DFT results

Mn2Al2Ge [P-3m1] | HSE06 hybrid DFT (remark: doubtful) | E$_{form}$: 0.0 eV per atom
tetragonal Sr$_{2}$Li$_{2}$SiGe [#99] | r2SCAN meta-GGA | volume: 24 Å³ per atom